## clean TiN(100), reaction SiMe3(OMe) → C4H11OSi* + H* (by C-H scission, with the H going to the surface's N; SiMe3(OMe) = methoxytrimethylsilane), 1.16 nm² cell
r²SCAN+rVV10 results
partial charge of the reacting Ti atom at the transition state from Bader analysis: 1.86 e
partial charge of the reacting N atom at the transition state from Bader analysis: -1.74 e
partial charge of the reacting C atom at the transition state from Bader analysis: -1.20 e
partial charge of the reacting H atom at the transition state from Bader analysis: 0.35 e